Calculated properties

| compound | system | method | remark | result |
|---|---|---|---|---|
| hydroxylated (-111) face of monoclinic-phase ZrO2 bearing 4.5 bridging OH groups per square nanometer | N atom (bonded to 3 F, and to Zr of the surface) of intact adsorbed NF3, coverage 0.75 per nm² | PBEsol ΔSCF on r2SCAN+rVV10 geometries | its lab check passed, but had no case like this; at best metastable, as a reacted form is lower; less sure, as electrons probably drifted into a level that the hole pulls down; functionals disagree widely | BE(N 1s) relative to E_vac of the surface prior to adsorption (single-line experimental calibration) 411.89 eV |
| α-cristobalite SiO2(101) surface with 2.4 OSi(CH3)3 and 2.4 OH groups per nm² | N atom (in a molecule with no bond to the surface; bonded to N and C) of intact adsorbed benzotriazole, coverage 0.61 per nm² | HSE06 ΔSCF on r2SCAN+rVV10 geometries | its lab check passed, but had no case like this; one of several forms of this termination | BE(N 1s) relative to E_vac of the surface prior to adsorption (single-line experimental calibration) 404.64 eV |
| clean (0001) surface of β-Si3N4 | N atom (bonded to 2 C and Hf) of intact adsorbed HfCp(NMe2)3, coverage 0.67 per nm² | r2SCAN ΔSCF on r2SCAN+rVV10 geometries | its lab check passed, but had no case like this; the surface is metastable, as it has a lower form; partly dissociated, with a bond stretched by over 18%; at best metastable, as a reacted form is lower | BE(N 1s) relative to E_vac of the surface prior to adsorption (single-line experimental calibration) 403.22 eV; XPS chemical shift of N 1s from the substrate component 0.59 eV; N 1s initial-state shift vs. the substrate line 0.46 eV; N 1s final-state shift vs. the substrate line 0.13 eV |
| pristine TiN (100) facet | surface N atom (bonded to 5 Ti, and to Zn of the adsorbate; level with the adsorbate-free surface's top heavy atom) beside intact adsorbed ZnMe2, coverage 0.86 per nm² | RPBE ΔSCF on r2SCAN+rVV10 geometries | its lab check passed, but had no case like this | N 1s binding energy (referenced to the Fermi level, calibrated to one measured line) 397.09 eV; XPS chemical shift of N 1s from the substrate component -0.13 eV |